Computed values

Compound  Symmetry  System  Functional  Remark  Result
Mo1 O4 W1  #8  at 1.5 GPa  r2SCAN meta-GGA  -  hole mass (harmonic mean over directions) 0.461 m_e
S10 Ta3 V1  #38  -  PBE+U  doubtful  hole mass (harmonic mean over directions) 0.738 m_e
t-zirconium(IV) oxide  -  -2.4% biaxial strain in the (110) plane  DFT (PBE)  doubtful  hole mass (harmonic mean over directions) 1.422 m_e
As1 B2 Ga2 N3  #25  at 2 GPa  DFT-LDA  -  hole mass (harmonic mean over directions) 1.088 m_e
Hf1 O8 Zr3  #25  +4.5% shear strain between [100] and [010]  DFT (PBE)  doubtful  hole mass (harmonic mean over directions) 1.237 m_e
Hf1 O8 Ti1 Zr2  #6  -3% biaxial strain in the (001) plane  DFT (PBEsol)  doubtful  hole mass (harmonic mean over directions) 3.382 m_e
Bi1 Ge1 Sb1 Te4  #160  -1.5% biaxial strain in the (0001) plane  rev-vdW-DF2  doubtful: the gap is so narrow that the bands may be inverted  hole mass (harmonic mean over directions) 0.441 m_e
C2 Ge1 Sn1  #8  -  rev-vdW-DF2  -  hole mass (harmonic mean over directions) 0.393 m_e
Mo1 Te4 W1  #59  +1.5% uniaxial strain along [001]  DFT-LDA  -  hole mass (harmonic mean over directions) 1.247 m_e
Hf3SnO8  Pm-3m  -  PBE+U  -  hole mass (harmonic mean over directions) 0.936 m_e
Mg1 O3 Zn2  #156  -  DFT (PBEsol)  -  hole mass (harmonic mean over directions) 0.798 m_e
Al2 Ga3 In1 N6  #157  -  DFT (PBE)  -  hole mass (harmonic mean over directions) 0.500 m_e
In2Ga3AlAs6  P1  -  r2SCAN meta-GGA  -  hole mass (harmonic mean over directions) 0.136 m_e
Lu1 O8 Ta2 Y1  #5  +3% uniaxial strain along [010]  r2SCAN meta-GGA  -  hole mass (harmonic mean over directions) 1.861 m_e; energy relative to the unstrained cell 6.390 meV/atom; uniaxial stress, positive in tension 5.820 GPa
Ge1 O8 Ti3  #149  -4.5% uniaxial strain along [0001], other dimensions held  DFT (PBEsol)  doubtful  hole mass (harmonic mean over directions) 2.559 m_e
silicon monophosphide  -  two-dimensional structure, -1% biaxial strain in its plane  DFT (PBEsol)  -  hole mass (harmonic mean over directions) 0.349 m_e; energy relative to the unstrained cell 2.045 meV/atom; mean in-plane stress, positive in tension -1.087 N/m
La1 Lu2 O6 Y1  #6  +2% uniaxial strain along [100]  revPBE  -  hole mass (harmonic mean over directions) 1.089 m_e
Li2 O6 P1 Ta1  #146  -  DFT (PBE)  -  hole mass (harmonic mean over directions) 2.241 m_e
Li2TeO3  C2/c  -3.6% biaxial strain in the (001) plane  DFT-LDA  -  hole mass (harmonic mean over directions) 3.501 m_e
cubic BaTiO3  Pm-3m  -  GLLB-SC  doubtful  hole mass (harmonic mean over directions) 0.735 m_e
GeSSe  Pc  -  GLLB-SC  -  hole mass (harmonic mean over directions) 0.609 m_e
Cd1 Te2 Zn1  #115  -1.2% biaxial strain in the (110) plane  DFT (PBE)  -  hole mass (harmonic mean over directions) 0.174 m_e; energy relative to the unstrained cell 1.343 meV/atom; mean in-plane stress, positive in tension -0.539 GPa
Bi1 Fe1 O6 Pb1 Ti1  #44  -0.5% biaxial strain in the (100) plane  DFT (PBEsol)  -  hole mass (harmonic mean over directions) 1.926 m_e; largest spin moment on one atom 3.861 μB; energy relative to the unstrained cell 0.507 meV/atom; mean in-plane stress, positive in tension -0.904 GPa
As1 Ga3 In2 P4  #44  +1.6% biaxial strain in the (010) plane, other dimensions held  revPBE  -  hole mass (harmonic mean over directions) 0.128 m_e